Computed values

Crystal, Space group, Case, Method, Remark, Result
AgP15, P-1, positive charge carriers (holes), HSE06 + spin-orbit coupling, -, Seebeck coefficient at 900 K (doping 1e+18 per cm³) 685 μV/K; Seebeck coefficient at 900 K (doping 1e+19 per cm³) 487 μV/K; Seebeck coefficient at 900 K (doping 1e+20 per cm³) 289 μV/K; Seebeck coefficient at 900 K (doping 1e+21 per cm³) 90 μV/K
thorium pyrophosphate (ThP2O7), Pa-3, positive charge carriers (holes), HSE06 + spin-orbit coupling, "The holes are so heavy that they may hop rather than move in bands, which the calculation assumes", Seebeck coefficient at 300 K (doping 1e+18 per cm³) 782 μV/K; Seebeck coefficient at 300 K (doping 1e+19 per cm³) 583 μV/K; Seebeck coefficient at 300 K (doping 1e+20 per cm³) 385 μV/K; Seebeck coefficient at 300 K (doping 1e+21 per cm³) 184 μV/K
Ru2ZrSi, Fm-3m, -, r2SCAN + spin-orbit coupling, "The undoped crystal's own electrons and holes change the coefficient by 10 μV/K or more up to 10¹⁹ per cm³ at 600 K and up to 10¹⁹ at 900 K, and the second set's often at heavier doping and lower temperature too. Those values hang on the gap, and on giving electrons and holes the same relaxation time. HSE06 gives these bands a gap of 0.89 eV", undoped conductivity over relaxation time (300 K) 0.0043 ×10¹⁸ per Ω m s; undoped conductivity over relaxation time (600 K) 0.40 ×10¹⁸ per Ω m s; undoped conductivity over relaxation time (900 K) 2.3 ×10¹⁸ per Ω m s
CaGeSeO6, P312, at 300 K, r²SCAN, -, lattice thermal conductivity 14 W/(m K); isotopically pure lattice thermal conductivity 14 W/(m K); lattice thermal conductivity in 100 nm grains 8.7 W/(m K); lattice thermal diffusivity 5.4 mm²/s; isochoric heat capacity 2.50 MJ/(m³ K); heat capacity weighted anharmonic linewidth percent of frequency 0.96
BaNd2ZnO5, I4/mcm, -, r²SCAN, -, electronic permittivity 4.44; ionic permittivity 19.8; refractive index 2.11; birefringence 0.021; reflectance below the gap 0.127; electronic polarisability 16.9 Å³ per formula unit
tetragonal BaC2, I4/mmm, holes, HSE06 + spin-orbit coupling, -, Seebeck coefficient at 900 K (doping 1e+18 per cm³) 868 μV/K; Seebeck coefficient at 900 K (doping 1e+19 per cm³) 670 μV/K; Seebeck coefficient at 900 K (doping 1e+20 per cm³) 471 μV/K; Seebeck coefficient at 900 K (doping 1e+21 per cm³) 270 μV/K
MnCr(PO4)2, P21/m, -, r2SCAN+U, -, energy above hull 26 meV/atom; density 3.74 g/cm³
Ba4SrO5, I4/m, -, r²SCAN, -, hole Frohlich coupling 5.09; hole polaron binding 273 meV; mean longitudinal polar phonon 50 meV
olivine-type Mn2SiS4, Pnma, -, r2SCAN and HSE06, -, highest polar longitudinal frequency 582 cm-1
SrNi2(AsO4)2, R-3, -, r2SCAN+U, -, mean on site force constant (Sr) 45 N/m; mean on site force constant (Ni) 218 N/m; mean on site force constant (As) 774 N/m; mean on site force constant (O) 258 N/m
Al2SbAs, I-42d, -, r2SCAN+rVV10, -, highest phonon frequency 375 cm-1; highest longitudinal phonon frequency at gamma 371 cm-1; mean phonon frequency 219 cm-1; Debye temperature of the mean phonon frequency 420 K; widest phonon gap 104 cm-1; zero point energy 40.7 meV/atom
AgCuGeSe3, Cc, -, r²SCAN, -, "rms displacement at 298 K (Ag, a) 0.177 Å; rms displacement at 298 K (Ag, b) 0.167 Å; rms displacement at 298 K (Ag, c) 0.180 Å; rms displacement at 298 K (Cu, a) 0.153 Å; rms displacement at 298 K (Cu, b) 0.146 Å; rms displacement at 298 K (Cu, c) 0.144 Å"
AgInSeS, Cc, n-type carriers, HSE06 + spin-orbit coupling, -, Seebeck coefficient at 300 K (doping 1e+18 per cm³) -240 μV/K; Seebeck coefficient at 300 K (doping 1e+19 per cm³) -86 μV/K; Seebeck coefficient at 300 K (doping 1e+20 per cm³) -24 μV/K
Wadsley–Roth Nb9O21(PO4), I-4, -, r²SCAN, -, energy above hull 0.0 meV/atom; cohesive energy 6.64 eV/atom; density 4.48 g/cm³
NbSbO4, Pna21, -, r²SCAN, without LO-TO splitting, highest zone-center phonon frequency 899 cm-1
Mg3ZnV8O16, C2, for T = 600 K, r2SCAN+U, -, frequency below which heat is carried in 100 nm grains (50%) 94 cm-1; frequency below which heat is carried in 100 nm grains (90%) 211 cm-1